Calculated properties

With r2SCAN+rVV10, we obtain for initially bare α-MoO3(010), after adsorbing 10.8 HCl per nm² (1.29 nm² cell) (remark: a rebuilt layer, which a real surface needn't reach; the slab may be too thin) an average Bader charge on added H atoms coordinated to 1 O of 0.64 e and a d_H-O (avg.), added H bound to 1 O of 0.996 angstrom.
With r2SCAN+rVV10, we obtain for H-passivated Ge(111) (one H per top Ge atom) in which 0.8 H/nm² have been swapped for F (1.25 nm² cell) an average Bader charge on added F atoms coordinated to 1 Ge of -0.73 e and a d_F-Ge (avg.), added F bound to 1 Ge of 1.767 angstrom.
Calculations on diamond(100)-(2×1), with one H on each dimer atom, after replacing 4.0 H per nm² by Br (1.01 nm² cell) with r2SCAN+rVV10 yield an average Bader charge on added Br atoms coordinated to 1 C of -0.18 e and a d_Br-C (avg.), added Br bound to 1 C of 1.991 angstrom.
Calculations on fluorinated (0001)-oriented α-phase Al2O3 with 15.3 bridging F nm⁻², loaded with 2.9 HF nm⁻² (1.37 nm² cell) with r2SCAN+rVV10 (remark: a rebuilt layer, which a real surface needn't reach) yield an average Bader charge on added F atoms coordinated to 2 Al of -0.90 e and a d_F-Al (avg.), added F bound to 2 Al of 1.829 angstrom.
With r2SCAN+rVV10, we obtain for fluorinated MgO(111) (13.1 bridging F nm⁻²) with 4.4 HF nm⁻² adsorbed (0.92 nm² cell) (remark: a rebuilt layer, which a real surface needn't reach) an average net charge from Bader analysis per added F atom coordinated by 4 Mg and located over 0.6 Å lower than at least one of them of -0.93 e and a mean bonded F–Mg interatomic distance for introduced fluorine (coordinated by 4 Mg, at least one exceeding its height by more than 0.6 Å) of 2.069 angstrom.
With r2SCAN+rVV10, we obtain for α-quartz SiO2(10-10) with 7.6 vicinal silanols per nm², after adsorbing 1.5 HCl per nm² (1.31 nm² cell) an average Bader charge on added H atoms coordinated to 1 Cl of 0.44 e and a d_H-Cl (avg.), added H bound to 1 Cl of 1.341 angstrom.
Calculations on initially bare rutile SnO2(110), after replacing 0.8 O per nm² by 2 F each (1.29 nm² cell) with r2SCAN+rVV10 (remark: sensitive to the slab's thickness) yield an average Bader charge on added F atoms coordinated to 2 Sn of -0.75 e and a d_F-Sn (avg.), added F bound to 2 Sn of 2.105 angstrom.
With r2SCAN+rVV10, we obtain for the clean Ir(111) surface after uptake of 11.8 O atoms/nm² (0.76 nm² cell) (remark: a rebuilt layer, which a real surface needn't reach) an average Bader charge on added O atoms coordinated to 3 Ir of -0.80 e and a d_O-Ir (avg.), added O bound to 3 Ir of 2.023 angstrom.